H-type La2Si2O7 [P-1] / r2SCAN with spin–orbit coupling / bandgap (r2SCAN, SOC included): 5.35 eV
FrNaFe2Cl8 [C2/m] / r2SCAN+U+rVV10 / electron DOS mass mde: 20 m_e / conduction band effective density of states Nc at 300 K: 2.2e+21 per cm³ / spacing of the two lowest conduction bands in the spin channel of the CBM: 0.00 eV / hole effective mass mh*: 4.3 m_e / density of states effective mass of holes: 4.7 m_e / valence-band effective DOS at 300 K: 2.6e+20 per cm³
CaMg4Zn2 [P42/mnm] / r²SCAN / Re εr at 633 nm wavelength: -23 / dielectric loss factor ε″ at 633 nm wavelength: 15
Sn₄Ag₃PdBa₂ [P4̄m2, No. 115] / r²SCAN / 450 nm reflectance: 41 % / 550 nm reflectance: 46 % / 633 nm reflectance: 63 % / 650 nm reflectance: 64 %